First-principles data

When Fe₅Co₄Pt₂Ni₃ [No. 99] (+1.5% uniaxial deformation along [001]) is calculated with GGA-PBE, the density of states within about 0.4 eV of the Fermi level is 1.004 states/eV per atom, the spin polarisation near the Fermi level is -58.39 %, the largest spin moment on one atom is 2.825 μB, the energy relative to the unstrained cell is 0.779 meV/atom and the uniaxial stress, positive in tension is 1.210 GPa.
We ran GGA-PBEsol on Ge5Si2C3 [Cm] (at 8 GPa) and found that its density of states within about 0.2 eV of the Fermi level is 0.279 states/eV per atom.